The (100) surface of CuGaS2 in Pmn21 (7.5 Å film) was studied in r²SCAN+D3(BJ)-ATM, where its surface energy per unit area equals 0.5 J m-2.
Within r2SCAN, Ti₂V₂CN(100) in C2/m (3.4-Å-thick slab) (remark: doubtful: it includes the strain energy of another functional's geometry) is found to have a surface energy per unit area of 2.6 J m-2.
The (110) surface of MnFe in Pm-3m (5.9 Å film) was studied in rSCAN (remark: doubtful: it includes the strain energy of another functional's geometry), where its surface energy per unit area equals 2.7 J m-2.
Within r²SCAN+rVV10, Co₃Ge₂(112̄0) in P6̄m2 (7.8-Å-thick slab) (remark: doubtful: it includes the strain energy of another functional's geometry) is found to have a surface energy per unit area of 1.8 J m-2.